1. Al5 C6 Nb12 Si1 (space group P$\bar{6}$2m): vdW-DF-C09 (remark: doubtful: it includes the strain energy of another functional's geometry) mixing enthalpy with respect to P63/mmc Nb$_{2}$AlC and P63/mmc Nb$_{2}$SiC 5.383 meV per atom